Formula, System, Functional, Remark, Result
"2×1-reconstructed Si(001), otherwise H-terminated", "reaction CH3* + H* → CH4(g) (recombinative desorption) at neighbouring atoms of two dimers in one row (Si-CH3 and Ge-H), surface supercell of 2.36 nm²", HSE06-D3(BJ)//r²SCAN+rVV10 with a CCSD(T) cluster correction, "r2SCAN+rVV10 missed its lab check on barriers; a state with two lone dangling bonds may have a lower, spin-polarized form", Ea 3.08 eV
amorphous SiO2 with 4.1 OH/nm², "reaction O-H* + WCl5 → O-WCl4* + HCl, supercell area of 1.45 nm²", HSE06-D3(BJ)//r²SCAN+rVV10, r2SCAN+rVV10 missed its lab check on barriers; a lower path may exist; one patch of a glass that a learned potential made; the saddle may be that of another motion; the slab has a lower form, "ETS − EIS, with the adsorbed state as initial state (IS) 0.64 eV; apparent activation energy relative to the separated reactants -0.56 eV"
clean silicon (100) surface with p(2×2) ordering of buckled dimers, "reaction PH2(tBu) → PH2* + tBu* (PH2(tBu) = (tert-butyl)phosphine), supercell area of 1.18 nm²", rev-vdW-DF2//r²SCAN+rVV10, r2SCAN+rVV10 missed its lab check on barriers; a higher saddle may lie on the way; a lower path may exist, "ETS − EIS, with the adsorbed state as initial state (IS) 1.46 eV; apparent activation energy relative to the separated reactants -0.15 eV"
"β-Si3N4(0001), surface coverage 6.0 NH2 nm⁻² and 6.0 NH nm⁻²", "reaction N-H* + Si2Cl6 → N-Si(SiCl3)Cl2* + HCl (first ligand exchange; SiCl3 = trichlorosilyl), surface supercell of 1.50 nm²", r²SCAN+rVV10, this method missed its lab check on barriers, "surface reaction barrier from the adsorbed reactant, E_act 0.62 eV; TS energy vs. separated reactants -0.16 eV"